Simulation summary

crystal	space group	system	theory	remark	result
gas-phase reaction HfEt → Hf + Et	-	-	a collision-limit estimate on ωB97M(2)//PBE0-D3(BJ)	not checked against measurements; spin-orbit coupling is treated only roughly	upper limit of log10 k∞ (k∞ in s⁻¹) at 200 °C -9.4; upper limit of log10 k∞ (k∞ in s⁻¹) at 300 °C -4.9; upper limit of log10 k∞ (k∞ in s⁻¹) at 400 °C -1.8
OH-covered amorphous SiO2 (4.1 nm⁻²)	-	etch step (*O)SiF3 + HF(g) + H2O(g) → *OH + H2O(g) + SiF4(g) (HF breaking the last Si-O back bond, with H2O as the proton's relay; once the site has reacted with 1 HF), at a site where one Si atom starts bonded to F at 1.56, F at 1.57, F at 1.57, O at 1.59 Å, 1.45 nm² cell	r²SCAN+rVV10	one patch of a glass that a learned potential made; one site of one small amorphous model; the surface is metastable, as it has a lower form	zero-point correction to the activation barrier from the adsorbed state 0.00 eV; difference in zero-point vibrational energy between the transition state and the separated reactants 0.20 eV; ZPE correction to ΔE_coads of both molecules before reaction 0.20 eV; zero-point energy correction to the reaction energy, from separated reactants to separated products 0.08 eV
AlF3 adsorbed at the Al-terminated γ-TiAl(110) surface	-	-	rev-vdW-DF2	-	shortest adsorbate-surface Al-Al bond length 2.77 Å; shortest interfacial Al–Ti bond, adsorbate Al to surface Ti 2.77 Å; shortest interfacial F–Al bond, adsorbate F to surface Al 1.90 Å; longest Al–F bond in the adsorbed species 1.83 Å
monoclinic hafnium dioxide	P2_1/c, No. 14	Pb substitutional on Hf (Pb(Hf)), in its lowest form at each charge	DFT-HSE06	not checked against measurements	ΔV_rel (q = +1, EF = EV) 5.0 Å³; trace of the relaxation volume tensor for q = +1, EF at the CBM 5.0 Å³
gaseous SiF3(O2CH)	-	name: trifluoro(formato)silane	CCSD(T)//ωB97X-D3(BJ)	not checked against measurements	vertical ionization potential 12.12 eV; AIE 11.42 eV; EA_adiab 0.40 eV; E(neutral) − E(anion) at the anion's equilibrium geometry 2.55 eV
dissociative electron capture by gaseous CF3CF2CH3 to give CH3CFCF3⁻ and atomic fluorine	-	parent molecule: 1,1,1,2,2-pentafluoropropane	r²SCAN-D4//ωB97X-D3(BJ)	not checked against measurements	thermochemical onset at 0 K 3.83 eV
a-InZnO (In:Zn = 1:2)	-	Zn atom (bonded to 4 O; 3.39 Å from the defect) at an O vacancy holding one H (charge -1; as H on metal; the missing O was bonded to 2 In and 2 Zn; nearest metals Zn at 1.9 Å, Zn at 2.0 Å, In at 2.2 Å, In at 2.4 Å and Zn at 3.3 Å)	HSE06 on r²SCAN geometries	such values missed their lab check; a learned potential made the glass; it may ionize in a larger cell; metals trap two of the electrons, and in HSE06 such forms are almost never as stable as charge +1	⁶⁷Zn NMR quadrupolar coupling parameter C_Q 30.8 MHz
MoCl4(ads) → MoCl3(ads) + Cl(ads) on Mo(110) at a NH precoverage of 10.7 nm⁻²	-	1.12 nm² cell	optB88-vdW//rev-vdW-DF2	the same calculation in rev-vdW-DF2 missed its lab check on clean surfaces' barriers	ETS − E(gas-phase reactant) -3.04 eV; transition-state energy relative to that on the clean surface, both referenced to the gas phase 2.44 eV
gaseous [BHCl2]2	-	-	PBE0-D3(BJ)	-	dipole moment 0.00 D; E(HOMO) -9.05 eV; calculated E_LUMO − E_HOMO 7.54 eV; E_ZPVE 89.4 kJ mol⁻¹; standard absolute molar entropy, 298 K 353 J/(mol K); harmonic frequency of the mode with the highest IR intensity 1608 cm⁻¹
amorphous Ga-Zn oxide (Ga:Zn = 1:2)	-	O atom (bonded to 4 Zn; 3.86 Å from the defect) at interstitial H (charge -1; as a hydroxyl; nearest metals Zn at 2.4 Å, Ga at 2.5 Å, Zn at 2.5 Å, Zn at 2.5 Å and Ga at 3.0 Å)	DFT-r2SCAN	not checked against measurements; a learned potential made the glass; metals trap two of the electrons, and in HSE06 such forms are almost never as stable as charge +1; without the cell's charged background, about 0.2 eV higher per unit of positive charge; with the core hole its sign may differ	initial-state O 1s core-level binding energy shift relative to the O average in the defect-free film 0.10 eV; change in the atom's initial-state O 1s binding energy on introducing the defect -0.01 eV
gas-phase reaction Zn(SiH3)Cl → Zn(SiH3) + Cl	-	-	a collision-limit estimate on ωB97M-V//PBE0-D3(BJ)	not checked against measurements	upper limit of log10 k∞ (k∞ in s⁻¹) at 200 °C -32.7; upper limit of log10 k∞ (k∞ in s⁻¹) at 300 °C -24.0; upper limit of log10 k∞ (k∞ in s⁻¹) at 400 °C -17.9
interstitial H in amorphous In-Ga-Zn oxide (In:Ga:Zn = 3:1:2)	-	168-atom sample no. 3	HSE06 + transition-state theory with r²SCAN prefactors	a learned potential made the glass; the activation energy is too high, to judge by measurements; corrected for the glass's own relaxation	log10 D (cm²/s) at 100 °C, q = +1 -19.0; log10 D (cm²/s) at 200 °C, q = +1 -15.3; log10 D (cm²/s) at 300 °C, q = +1 -12.9; log10 D (cm²/s) at 400 °C, q = +1 -11.3
gaseous Hf(OMe)4(PMe3)	-	-	PBE0-D3(BJ)	-	dipole moment 2.59 D; E(HOMO) -6.65 eV; calculated E_LUMO − E_HOMO 6.33 eV; E_ZPVE 730.9 kJ mol⁻¹; standard absolute molar entropy, 298 K 702 J/(mol K); harmonic frequency of the mode with the highest IR intensity 1225 cm⁻¹
a-InGaZnO4 obtained at a quenching rate of 270 K ps⁻¹	-	Ga atom (neighbours O at 1.83, 1.83 and 1.88 Å; nearest metal Zn at 2.83 Å; 1.61 Å from the defect) with the most spin in its sphere at an O vacancy (charge +1; the missing O was bonded to 1 In, 1 Ga and 2 Zn; nearest metals Ga at 1.6 Å, Zn at 2.1 Å, In at 2.3 Å, Zn at 2.7 Å and Ga at 3.4 Å)	HSE06 on r²SCAN geometries	a learned potential made the glass; the structure isn't a minimum in HSE06; this form is never the stable one in HSE06	s-like net spin within the atom's PAW radius 0.093 electrons; p component of the local spin magnetization in the PAW sphere 0.108 electrons; d-projected spin population within the atomic PAW sphere 0.007 electrons
gaseous SnMeF2	-	name: difluoro(methyl)tin	ωB97M-V without VV10//ωB97X-D3(BJ)	-	dipole moment 4.14 D
zinc-blende carborundum	-	Pt substitutional on C (Pt(C)), neutral, 1e20 defects/cm³	PBEsol (partly with r²SCAN force constants) + T-matrix and Boltzmann transport	the same calculation in r2SCAN missed its lab check; from a small supercell, whose images affect the defect strongly	κph at T = 200 K 160 W/m-K; κph at T = 400 K 118 W/m-K; κph at T = 600 K 92.6 W/m-K
gas-phase electron-impact dissociative ionization e + RuClBr3 → RuBr3⁺ + Cl + 2e	-	-	ωB97M-V//ωB97X-D3(BJ)	not checked against measurements; a ground state's spin is unsure	thermochemical onset at 0 K 11.76 eV
single Ru atom on freestanding 1T-PtSe2 monolayer with two Se vacancies at nearest sites on opposite faces	-	-	HSE06+rVV10 on r²SCAN+rVV10 geometries	the same calculation in r2SCAN+rVV10 missed its lab check	saddle-point energy for permeation relative to the free atom -3.46 eV; energy relative to an adatom on the pristine sheet at the transition state for passing through -0.92 eV
bare (0001) face of ruthenium	-	tricarbonyl(1,3-cyclohexadiene)ruthenium adsorbed on a full inhibitor layer of (dimethylamino)trimethylsilane (bound by SiMe3(NMe2) → SiC5H14N* + ½ H2; 1.9 per nm²), less one molecule per cell,, 1.57 nm² cell	transition-state theory on optB88-vdW//r²SCAN+rVV10	not checked against measurements; the inhibitors move aside, over an unknown barrier; with estimated vibrations	Arrhenius Ea for molecular desorption at 250 °C 3.40 eV; base-10 logarithm of the rate constant for desorption of the intact molecule in s⁻¹ at 150 °C -19.6; base-10 logarithm of the rate constant for desorption of the intact molecule in s⁻¹ at 250 °C -11.8; base-10 logarithm of the rate constant for desorption of the intact molecule in s⁻¹ at 350 °C -6.6
the reaction Al(CH3CH(CH2)CH3)3* → Al(CH3CH(CH2)CH3)2* + CH3CH(CH2)CH3* on Al/Ni-terminated NiAl(110) precovered with 3.0 (Cp) per nm²	-	1.64 nm² cell	harmonic transition-state theory on optB88-vdW//rev-vdW-DF2	the same calculation in rev-vdW-DF2 missed its lab check on clean surfaces' barriers; the barrier may be too high, as the path starts above the reactants' lowest state; the saddle has no imaginary mode on a rigid slab; may be too fast, as any rise to the separated fragments isn't counted	decadic logarithm of the reactive sticking coefficient at 300 °C in the absence of blocking by the layer -11.4
gas-phase reaction Rh(cod)Cp → Rh(cyclo[CH2CH2CHCHCH2CHCHCH])Cp + H	-	cod: 1,5-cyclooctadiene	ωB97M(2)//PBE0-D3(BJ)	not checked against measurements	reaction enthalpy ΔrH at T = 298 K 374.7 kJ mol⁻¹
net reaction Co(CO)4(g) + 2SiHCl3(g) + 2H2(g) = CoSi2(s) + 4CO(g) + 6HCl(g)	-	-	RPBE//rev-vdW-DF2	this method missed its lab check, putting depositions too far uphill	electronic energy change of the reaction, ΔE 5.22 eV; reaction free energy at 200 °C with each gas at 1 bar 1.84 eV; reaction free energy at 300 °C with each gas at 1 bar 1.18 eV; reaction free energy at 400 °C with each gas at 1 bar 0.52 eV
a-Al2O3-coated a-InGa3Zn2O8	-	In atom (bonded to 5 O at 2.10 to 2.20 Å; 6.7 Å into the amorphous InGa3Zn2O8 from the interface) in a stack	PBEsol ΔSCF on HSE06 geometries	atoms' shifts narrowly missed their lab check; one small model of the interface	In 3d binding energy shift relative to the average inside the amorphous InGa3Zn2O8 0.07 eV; In 3d XPS shift (initial-state part, referenced to the average peak position inside the amorphous InGa3Zn2O8 film) 0.04 eV; core-hole screening contribution to the In 3d shift with respect to the average line in the interior of the amorphous InGa3Zn2O8 0.03 eV
a-In–Ga–Zn–O with cation ratio In:Ga:Zn = 1:3:2	-	O atom (neighbours Ga at 1.82 Å (which has 4 O), Ga at 1.91 Å (6 O), Zn at 2.00 Å (5 O)), defect-free, quenched sample 1	LAK ΔSCF on r²SCAN geometries	not checked against measurements; a learned potential made the glass	O 1s BE shift vs. mean O BE of the defect-free film -0.18 eV
substrate-free ZrO2 film with a thickness of 6 cation layers, cut parallel to the (001) plane of the polar Pca21 crystal	-	polar axis c, 1×2 cell, with 2 × (OH⁻ added on the positive face and H⁺ added on the negative face), doped with 2 N for O and 1 O vacancy per 53 Å² cell, dopants in the outermost cation layer at the polarization's positive face	r²SCAN+rVV10	this method missed its lab check; includes a lasting rearrangement of the host; the doped film is only metastable with the dopants in the middle	segregation energy relative to the middle of the film (negative if favorable) -1.019 eV per N
wurtzite Zn0.67Mg0.33O with Ge on 2.08% of the cation sites and compensating vacancies on 2.08% of the cation sites	-	stress-free, one quasi-random Zn30Mg16GeO48 cell, single domain	DFT (LDA)	not checked against measurements	e33 1.42 C m⁻²; e31 -0.61 C m⁻²; e15 -0.47 C m⁻²; piezoelectric stress constant e31,f of a clamped thin film -1.43 C m⁻²
t-phase (P42/nmc) HfO2 containing 6.25 at.% Al on a cation basis and compensating V_O on 1.56% of the O sites, with Al successively filling adjacent cation planes parallel to (001) of the polar phase	-	stress-free, Hf30Al2O63 cell	DFT (LDA)	not checked against measurements; the tetragonal cell is distorted, and is tetragonal only on average	shortest axis of the pseudocubic unit cell 5.001 Å; intermediate pseudo-cubic cell parameter 5.024 Å; largest pseudocubic lattice parameter 5.094 Å
O at an interstitial site in amorphous In-Zn oxide (In:Zn = 2:1 at. ratio)	-	Fermi level at the conduction band minimum, against ½O2	HISS	a learned potential made the glass; not checked against measurements, and a related check on crystals missed	SD of E_form over sites (charge state 0) 0.26 eV; SD of E_form over sites (charge state -2) 0.25 eV
monoclinic (P21/c) HfO2 with Sc on 18.8% of the cation sites and compensating vacancies on 4.69% of the O sites	-	stress-free, one quasi-random Hf26Sc6O61 cell	r²SCAN+rVV10	-	effective coordination number around Sc 6.0; mean bond distance of Sc to its bonded neighbours 2.117 Å; effective coordination number around Hf 6.5; mean bond distance of Hf to its bonded neighbours 2.117 Å; effective coordination number around O 3.4; mean bond distance of O to its bonded neighbours 2.118 Å
bixbyite indium sesquioxide	-	Zr substitutional on In (Zr(In)), charge +1, on the In site with 6 O at 2.13 to 2.23 Å, atom: O with 1 Zr at 2.10 Å and 3 In at 2.19 to 2.30 Å, 2.1 Å from the defect	r²SCAN ΔSCF	such values missed their lab check	O 1s core-level binding energy shift from the defect-free crystal 0.58 eV; initial-state term of ΔEB(O 1s) (defective minus perfect crystal) 0.53 eV; final-state contribution to the O 1s core-level shift relative to the perfect crystal 0.05 eV
the gas-phase ligand exchange TiBr4 + Zn(C2H5)2 → Ti(C2H5)Br3 + Zn(C2H5)Br	-	-	transition-state theory with Eckart tunneling on ωB97M-V//ωB97X-D3(BJ)	not checked against measurements; part of the path wasn't followed, so the barrier may be higher; overstated, as the saddle lies below the reactants	base-10 logarithm of the high-pressure-limit probability of reaction per collision at 100 °C -6.3; base-10 logarithm of the high-pressure-limit probability of reaction per collision at 200 °C -6.2; base-10 logarithm of the high-pressure-limit probability of reaction per collision at 300 °C -6.1; base-10 logarithm of the high-pressure-limit probability of reaction per collision at 400 °C -6.1
adsorbate-free Co (0001) facet	-	S atom (in C6H5S; bonded to C, and to 2 Co of the surface) of reacted PhSH (split into C6H5S (on Co) and H (on Co)), coverage 1.19 per nm²	RPBE ΔSCF on r²SCAN+rVV10 geometries	not checked against measurements; other products may be lower	core-level S 2p3/2 binding-energy shift (relative to S bonded to H and C in gaseous PhSH, after adding the adsorbate-free surface's work function) -2.24 eV